When SbGa3N2As2 [P3m1] is calculated with DFT-LDA, the density of states within about 0.2 eV of the Fermi energy is 0.211 states/eV per atom. When elemental chlorine [P21/c] is calculated with DFT-LDA, the lowest Γ-point phonon frequency excluding acoustic modes (imaginary reported as negative) is 54.36 cm⁻¹. When Zn2SnO4 [I-42m] is calculated with r²SCAN, the theoretical minimum direct band gap is 1.556 eV. We ran GGA-PBEsol on Zn4Al3GaP4O4 [P1] and found that its V/N is 15.4 Å³ per atom. We ran HSEsol on ScTaTi2P2 [I4mm] and found that its density of states within about 0.2 eV of the Fermi energy is 0.283 states/eV per atom. When SrCuPb [P63/mmc] is calculated with GGA-PBEsol, the density of states within about 0.2 eV of the Fermi energy is 0.836 states/eV per atom. We ran DFT-LDA on Cu2TlGaSe4 [I-42m] and found that its lowest Γ-point phonon frequency excluding acoustic modes (imaginary reported as negative) is 50.05 cm⁻¹. When NbVSe5 [Pnma] is calculated with GGA-PBEsol, the formation energy is -0.27 eV/atom.